Computed values

crystal  symmetry  method  result
Pb₂Zn₂STe₃  Pm, monoclinic  M06-SX  computed minimum direct band gap 1.166 eV
GeAs₂S₂Te₂  R3m, rhombohedral  rVV10  cell volume per atom 25 A^3/atom